Within DFT-HSE06, an O-site vacancy adjacent to La on the Zr site in zircon-type ZrSiO₄ (charge +2, spin 1/2, about C1 symmetry, nucleus: Si with 4 O at 1.61 to 1.65 Å, 2.89 Å from the atom with the most spin) (remark: the defect's images may have set the spin's place; the isotropic part lacks core polarization) is found to have an isotropic HFCC of ²⁹Si of 11.9 MHz and a ²⁹Si anisotropic hyperfine parameter b (with A∥ = a + 2b) of -0.53 MHz. Within PBEsol on HSE06 geometries, an O-site vacancy adjacent to S on the O site in quartz (silicon(IV) oxide) [P3₂21, No. 154] (charge +1, spin 1/2, about C1 symmetry, nucleus: Si with 2 O at 1.61 to 1.63 Å and 1 S at 2.10 Å, with the most spin) (remark: this charge is never the stable one; the isotropic part lacks core polarization) is found to have an isotropic HFCC of ²⁹Si of -984 MHz and a ²⁹Si anisotropic hyperfine parameter b (with A∥ = a + 2b) of -54.1 MHz. B on Si's site next to interstitial F in zinc-blende SiGe [F-43m] (an ordered alloy, charge -1, spin 1/2, about C3v symmetry, nucleus: Si with 4 Ge at 2.39 to 2.40 Å, 5.55 Å from the atom with the most spin, mean of 3 alike) was studied in DD-PBE0 on HSE06 geometries (remark: this charge is never the stable one; probably depends on the cell's size; the isotropic part lacks core polarization), where its isotropic HFCC of ²⁹Si equals -33.8 MHz and its ²⁹Si anisotropic hyperfine parameter b (with A∥ = a + 2b) equals -2.28 MHz. Ti on the Si site adjacent to B on the Si site in β-trisilicon tetranitride (charge 0, spin 1/2, about Cs symmetry, nucleus: Si with 4 N at 1.73 to 1.74 Å, 3.36 Å from the atom with the most spin, mean of 2 alike) was studied in r2SCAN on HSE06 geometries (remark: the isotropic part lacks core polarization), where its isotropic HFCC of ²⁹Si equals 4.27 MHz and its ²⁹Si anisotropic hyperfine parameter b (with A∥ = a + 2b) equals -0.43 MHz. Within r2SCAN on HSE06 geometries, Be on the Si site in 3C-carborundum (3C polytype, charge 0, spin 1, about C2v symmetry, nucleus: Si with 4 C at 1.86 to 1.89 Å, 3.66 Å from the atom with the most spin, mean of 2 alike) (remark: the isotropic part lacks core polarization) is found to have an isotropic HFCC of ²⁹Si of 3.88 MHz and a ²⁹Si anisotropic hyperfine parameter b (with A∥ = a + 2b) of -0.21 MHz. O on the N site adjacent to Al on the Si site in sinoite (disilicon dinitride oxide) (charge +1, spin 1/2, about C1 symmetry, nucleus: Si with 1 O at 1.60 Å and 3 N at 1.70 to 1.76 Å, 1.76 Å from the atom with the most spin) was studied in DD-PBE0 on HSE06 geometries (remark: the isotropic part lacks core polarization), where its isotropic HFCC of ²⁹Si equals 26.2 MHz and its ²⁹Si anisotropic hyperfine parameter b (with A∥ = a + 2b) equals -0.21 MHz. Interstitial N adjacent to substitutional Bi in elemental silicon-I (charge +1, spin 1/2, about Cs symmetry, nucleus: Si with 4 Si at 2.36 Å, 9.56 Å from the atom with the most spin) was studied in DD-PBE0 on HSE06 geometries (remark: sensitive to the k-mesh; the isotropic part lacks core polarization), where its isotropic HFCC of ²⁹Si equals -17.0 MHz and its ²⁹Si anisotropic hyperfine parameter b (with A∥ = a + 2b) equals -2.07 MHz. Co on the Hf site in hafnon (hafnium(IV) silicate) (charge -3, spin 1, about C2v symmetry, nucleus: Si with 4 O at 1.60 to 1.64 Å, 3.48 Å from the atom with the most spin, mean of 2 alike) was studied in PBEsol on HSE06 geometries (remark: the isotropic part lacks core polarization), where its isotropic HFCC of ²⁹Si equals -2.25 MHz and its ²⁹Si anisotropic hyperfine parameter b (with A∥ = a + 2b) equals -0.44 MHz.